First-principles data

layer-ordered wurtzite AlN with In on 25% of cation sites, filling one basal plane after the next adjacent one, stress-free, Al36In12N48 cell | hybrid DFT (HSE06) (remark: the same calculation in r2SCAN+rVV10 missed its lab check) | electromechanical coupling kt² 4.4 %